HSE06 run on V_O + N near the interface of o-HfO₂(100) on amorphous SiO₂, offset 0.7 Å from interface no. 1 toward the interior of the orthorhombic HfO₂ (remark: one site in one model; this method missed its lab check) finished: A_iso(14N) of the atom with the highest spin population, q = +2 = 29.5 MHz
RPBE//r²SCAN+rVV10 run on GaF₃ (bulk) (R-3c), etch reaction GaF3(s) + 2 CH3CN(g) → GaF3(CH3CN)2(g) (remark: only r2SCAN+rVV10 has a lab check's verdict) finished: ΔE_rxn per atom removed (overall reaction) = 0.13 eV
HSE06 run on O_i near the a-Al₂O₃/a-In₃GaZn₂O₈ interface, 2.8 Å into the amorphous In3GaZn2O8 from interface 1, bonded to 1 In + 1 O + 1 Zn at charge +2, bonded to 1 Al + 2 In + 1 Zn at charge -2, Fermi level at the VBM of amorphous In3GaZn2O8, against O2 molecules (remark: one site in one model; not checked against measurements) finished: E_form(q = +1) = -0.64 eV
r²SCAN+rVV10 run on isolated (0001)-oriented La₂O₃ film with 4 cation layers, taken from the hexagonal P-3m1 structure, orientation referred to a 3.9 Å × 3.9 Å × 6.1 Å cell, 2×2 periodic cell, after adsorption of 1 NH₃ per 53 Å² on each face (remark: not checked against measurements; sensitive to the arrangement of H) finished: abs(E_vac(top face) − E_vac(bottom face)) = 0.00 eV, IE shift vs. bare film (from bulk Ev, avg. of both faces) = -1.10 eV
r²SCAN on HSE06 geometries run on AlN, defect pair of a magnesium-for-aluminum substitution and a carbon-for-nitrogen substitution, charge -1, spin 1/2, about C3v symmetry, nucleus: Mg with 3 N at 2.01 to 2.02 Å and 1 C at 2.16 Å, part of the defect, 2.16 Å from the atom with the most spin (remark: the isotropic part lacks core polarization) finished: isotropic part of the ²⁵Mg hyperfine tensor = -12.6 MHz, anisotropic ²⁵Mg hyperfine coupling constant b (A∥ = a + 2b) = -3.83 MHz
PBEsol on HSE06 geometries run on 4H-SiC, niobium-for-silicon substitution, 4H polytype, charge 0, spin 1/2, on the quasi-cubic site of Si, about C1 symmetry, nucleus: Si with 4 C at 1.86 to 1.91 Å, 3.02 Å from the atom with the most spin (remark: not fully relaxed) finished: spin density integrated over the atom's Voronoi cell = 0.017 electrons
ωB97X-D3(BJ) run on the gas-phase ligand exchange VCl4 + SiH(CH3)3 → VHCl3 + SiCl(CH3)3 finished: ΔSr(T = 298 K, P = 1 bar) = 27.5 J/(mol K), zero-point energy correction to the reaction enthalpy = -4.2 kJ mol⁻¹
binary-encounter-Bethe (BEB) theory on G0W0 levels//ωB97X-D3(BJ) run on gaseous Ir(EtCp)2, name: bis(ethylcyclopentadienyl)iridium (remark: not checked against measurements) finished: total electron-impact ionization cross section at 50 eV = 44.8 Å², total electron-impact ionization cross section at 70 eV = 46.4 Å², total electron-impact ionization cross section at 100 eV = 44.5 Å², total electron-impact ionization cross section at 200 eV = 34.7 Å², total electron-impact ionization cross section at 500 eV = 20.1 Å², total electron-impact ionization cross section at 1000 eV = 12.1 Å²